At the HSE06 hybrid DFT level, TaNb2Cr2Mo (Cmmm) (-2.4% biaxial strain in the (010) plane) (remark: without LO-TO splitting) shows a highest-frequency Γ mode without LO–TO splitting of 302 cm⁻¹.